First-principles data

| Formula | Case | Theory | Remark | E_seg,min (from a bulk Mo substitutional site, negative if bound) [eV] |
|---|---|---|---|---|
| Ge-doped Σ3 (112)[1-10] symmetric tilt grain boundary in bcc Mo | one segregated atom for every 0.73 nm² of boundary | RPBE | the same calculation in r2SCAN missed its lab check | -0.24 |